First-principles data

Task: estimate the LDA result for trigonal AsSeCl [#156].
Answer: computed band gap 0.94 eV

Q: What does DD-r²SCANH give for LiZrRuAs [F-43m]?
A: The computed band gap is 1.16 eV.

Task: estimate the AM05 result for tetragonal lutetium chromium oxide Lu₂CrO₆ [#121] ([110]–[001] shear strain: +1.5%).
Answer: computed band gap 2.18 eV

Q: What does rev-vdW-DF2 give for triclinic NbS₂F₂ [#2] (under 2 GPa pressure)?
A: The computed band gap is 1.44 eV.